At the HSE06+rVV10 on r²SCAN+rVV10 geometries level, one K atom on substrate-free monolayer 1H-WS2 with a W-centred vacancy including three of its first-shell S atoms (cut from the top face) (remark: not checked against measurements) shows an activation energy for passing through the sheet from above, starting from the landing site of 3.34 eV and a penetration barrier from below, relative to the landing site of 3.32 eV.

According to rev-vdW-DF2, the decomposition of chemisorbed or physisorbed Rh(C2H5)(CO)2 to surface-bound Rh(C2H4)(CO)2 and H on Al/Rh-terminated RhAl(110) (remark: the barrier may be too low, as DFT didn't follow the whole path) has a dTS(C-H), breaking bond of 1.61 Å, a rigid-slab imaginary frequency at the first-order saddle point, given as a positive number of 751 cm-1, a q_Bader(ads) at the TS of -0.83 e and a ΔZPE‡ (forward) of -0.12 eV.